Computed values

iPrOH adsorbed on TiN(111), with a full layer of O in the places of the next N, and H on one O in three, molecular adsorbate, areal density 1.08 nm⁻²
functional: vdW-DF2
remark: not checked against measurements; an idealized termination
adsorption energy (negative if bound): -0.69 eV

Ta(HBr)(NH2) adsorbed on N-terminated ε-TaN(10-11)
functional: rev-vdW-DF2
remark: this method missed its lab check
formation energy (against Ta(s), HBr(g), NH3(g) and H2(g)): -1.27 eV

reaction Ru(dmbd)(CO)3* → Ru(CH3C(CH)C(CH2)CH3)(CO)3* + H* on Ru(0001) precovered with 7.5 O per nm², 1.59 nm² cell, dmbd: 2,3-dimethylbutadiene
functional: harmonic transition-state theory on optB88-vdW//rev-vdW-DF2
remark: the same calculation in rev-vdW-DF2 missed its lab check on clean surfaces' barriers; an adsorbed state may be short-lived; may be too fast, as any rise to the separated fragments isn't counted
log10 of the forward rate constant in s⁻¹ (200 °C): 4.0
log10 of the forward rate constant in s⁻¹ (300 °C): 5.7
log10 of the forward rate constant in s⁻¹ (400 °C): 7.0

layered hexagonal (held flat) AlN with Yb on 8.33% of the cation sites, stress-free, one quasi-random Al44Yb4N48 cell
functional: r2SCAN+rVV10
volume per cation site: 20.42 Å³
c/a ratio: 1.263